Computed values

Y3IrAl3Sn2 (P-62m) was studied in DFT (r2SCAN), where its bulk modulus B equals 88 GPa. BaGdCuSe2S (#63) was studied in r2SCAN+rVV10 shifted to the HSE06 gap, where its a-axis refractive index at 589 nm equals 2.77, its refractive index at 589 nm for light polarized along b equals 2.69 and its c-axis refractive index at 589 nm equals 2.75.